First-principles data

Within r2SCAN+rVV10, non-polar orthorhombic Hf0.5Zr0.5O2 (space group Pbcn) doped with 18.8 cat.% Sn (zero stress, one Hf13Zr13Sn6O64 special quasirandom structure (SQS)) (remark: not checked against measurements) is found to have a smallest pseudocubic lattice constant of 4.923 angstrom, a middle pseudocubic lattice parameter of 5.202 angstrom and a longest pseudocubic lattice constant of 5.690 angstrom.
Within r2SCAN+rVV10, monoclinic (P21/c) Hf0.5Zr0.5O2 with La on 3.12% of the cation sites, Gd on 3.12% of the cation sites and compensating vacancies on 1.56% of the O sites (stress-free, one quasi-random Hf15Zr15LaGdO63 cell) (remark: not checked against measurements) is found to have a smallest pseudocubic lattice constant of 5.131 angstrom, a middle pseudocubic lattice parameter of 5.235 angstrom and a longest pseudocubic lattice constant of 5.295 angstrom.
O-deficient Ge-doped monoclinic ZrO2 (P21/c), 3.12% of cations replaced by Ge and 3.12% of O sites vacant without charge compensation (zero stress, one Zr31GeO62 special quasirandom structure (SQS)) was studied in HSE06 (remark: not checked against measurements), where its smallest pseudocubic lattice constant equals 5.144 angstrom, its middle pseudocubic lattice parameter equals 5.196 angstrom and its longest pseudocubic lattice constant equals 5.328 angstrom.
Within r2SCAN+rVV10, polar orthorhombic (Pca21) HfO2 with Al on 6.25% of the cation sites and compensating vacancies on 1.56% of the O sites (lattice-matched to the polar phase's (111) plane under -2% biaxial strain, own minimum-energy orientation, cation disorder from a single Hf30Al2O63 SQS) (remark: not checked against measurements; the best-oriented polar phase is strongly distorted) is found to have a smallest pseudocubic lattice constant of 4.999 angstrom, a middle pseudocubic lattice parameter of 5.020 angstrom and a longest pseudocubic lattice constant of 5.202 angstrom.